Simulation summary

monoclinic HgPb$_2$Se$_2$Cl$_2$ (C2/m, No. 12), same cell size and shape as Pb$_2$HgS$_2$Cl$_2$ by HSE06 -> theoretical E$_g$ (direct) 2.615 eV
Sc5SeO4 (R-3m) by r²SCAN -> density of electronic states g(E) within roughly 0.2 eV on either side of the Fermi level 0.486 states/eV per atom, Hill shear modulus 88.80 GPa, isotropic Young's modulus in the Voigt–Reuss–Hill (VRH) scheme 223.7 GPa, C$_{11}$ 273.5 GPa, C$_{12}$ 88.72 GPa, C$_{13}$ 105.0 GPa
tetragonal Al$_2$Ag$_4$La (I4/mmm, No. 139) by r²SCAN -> density of electronic states g(E) within roughly 0.2 eV on either side of the Fermi level 0.396 states/eV per atom
Ir4CoAl5 (P4/mmm), +2.4% biaxial strain in the (001) plane by PBEsol -> reflectivity R(λ = 589 nm) 50.69 %, refractive index at a wavelength of 589 nm 2.642, Im(ñ) at 589 nm 2.858, refractive index at a wavelength of 193 nm 2.661, Im(ñ) at 193 nm 1.772